Calculated properties

At the OFR2 level, the (100) surface of CoAl3 (space group P42/mnm) (9.3 Å film) (remark: doubtful: it includes the strain energy of another functional's geometry) shows a γ<sub>surf</sub> of 2.01 J/m^2.
At the DFT (r2SCAN) level, Na<sub>2</sub>AgAsS<sub>4</sub> (100) (space group I-4) (7.0 Å thick film) shows a γ<sub>surf</sub> of 0.23 J/m^2.
At the PET-MAD-S 1.6+D3(BJ) (machine-learned potential) level, Mg<sub>2</sub>Cd<sub>3</sub>Se<sub>2</sub>Te<sub>3</sub> (010) (space group Imm2) (6.7 Å thick film) shows a γ<sub>surf</sub> of 0.49 J/m^2.
According to r2SCAN+SOC, Cu<sub>2</sub>I<sub>3</sub> (010) (space group Cc) (12.3 Å thick film) (remark: doubtful: it includes the strain energy of another functional's geometry) has a γ<sub>surf</sub> of 0.15 J/m^2.
According to HSEsol, Ca<sub>2</sub>Mg<sub>4</sub>Zn (0001) (space group R-3m) (14.8 Å thick film) (remark: doubtful: it includes the strain energy of another functional's geometry) has a γ<sub>surf</sub> of 0.68 J/m^2.
According to PET-OMat-S+D3(BJ) (machine-learned potential), Rb<sub>2</sub>GeBr<sub>2</sub>I<sub>2</sub> (100) (space group I4/mmm) (13.6 Å thick film) has a γ<sub>surf</sub> of 0.21 J/m^2.
According to HISS, SrYZn<sub>2</sub>Ga<sub>2</sub> (11-20) (space group P-3m1) (4.4 Å thick film) (remark: doubtful: it includes the strain energy of another functional's geometry) has a γ<sub>surf</sub> of 1.13 J/m^2.
At the PET-OMat-S (machine-learned potential) level, CoNiGeSi (110) (space group Pmm2) (6.7 Å thick film) (remark: doubtful) shows a γ<sub>surf</sub> of 0.97 J/m^2.
According to DFT (LDA), NbPd (110) (space group P4/mmm) (7.9 Å thick film) (remark: doubtful: it includes the strain energy of another functional's geometry) has a γ<sub>surf</sub> of 2.90 J/m^2.
At the MS-B86bl level, the (010) surface of TiW3 (space group Immm) (6.6 Å film) (remark: doubtful: it includes the strain energy of another functional's geometry) shows a γ<sub>surf</sub> of 3.18 J/m^2.
According to PET-MAD-S 1.6 (machine-learned potential), the (11-20) surface of ScSe (space group P63/mmc) (7.5 Å film) has a γ<sub>surf</sub> of 0.98 J/m^2.
At the DFT-PBEsol level, Sr<sub>2</sub>Ga<sub>3</sub> (001) (space group Cmcm) (10.8 Å thick film) shows a γ<sub>surf</sub> of 0.91 J/m^2.
At the r2SCAN+D3(BJ)-ATM level, aluminum diboride (10-11) (space group P6/mmm) (10.2 Å thick film) shows a γ<sub>surf</sub> of 1.78 J/m^2.
According to LDA+U, the (100) surface of Sr2TiPtO6 (space group I4/m) (11.0 Å film) (remark: doubtful: it includes the strain energy of another functional's geometry) has a γ<sub>surf</sub> of 1.76 J/m^2.
According to PET-OMAD-S (machine-learned potential), Hf<sub>2</sub>MoSi<sub>2</sub> (100) (space group P4/mbm) (9.9 Å thick film) has a γ<sub>surf</sub> of 2.56 J/m^2.
At the DFT-PBEsol level, CuAl<sub>3</sub> (11-20) (space group R-3m) (5.6 Å thick film) shows a γ<sub>surf</sub> of 1.17 J/m^2.
At the DFT (LDA) level, CaCoSi (100) (space group P4/nmm) (13.5 Å thick film) (remark: doubtful: it includes the strain energy of another functional's geometry) shows a γ<sub>surf</sub> of 1.49 J/m^2.
According to hybrid DFT (HSE06), the (010) surface of Mg3SSe2 (space group Cc) (6.2 Å film) has a γ<sub>surf</sub> of 0.56 J/m^2.
According to MS-B86bl, the (110) surface of InAu2Sb (space group P4/mmm) (8.4 Å film) (remark: doubtful: it includes the strain energy of another functional's geometry) has a γ<sub>surf</sub> of 0.35 J/m^2.
At the PET-OMAD-S (machine-learned potential) level, the (001) surface of PdBiTe (space group P213) (10.0 Å film) shows a γ<sub>surf</sub> of 0.48 J/m^2.
According to HSE12, Au<sub>3</sub>In<sub>4</sub>Bi<sub>3</sub> (11-20) (space group P3m1) (6.7 Å thick film) (remark: doubtful: it includes the strain energy of another functional's geometry) has a γ<sub>surf</sub> of 0.34 J/m^2.
At the r2SCAN+rVV10 level, Sr<sub>2</sub>P (11-20) (space group R-3m) (4.5 Å thick film) shows a γ<sub>surf</sub> of 0.65 J/m^2.
According to HSE12s, tetragonal perovskite cesium strontium chloride (100) (15.5 Å thick film) (remark: doubtful: it includes the strain energy of another functional's geometry) has a γ<sub>surf</sub> of 0.23 J/m^2.
At the PBEsol+D3 level, the (11-20) surface of MgCu2Se2 (space group R-3m) (7.8 Å film) shows a γ<sub>surf</sub> of 0.94 J/m^2.